First-principles data

* Li$_{3}$BiZn$_{2}$O$_{6}$ (C2/m): r²SCAN mean atomic volume 10.1 Å^3/atom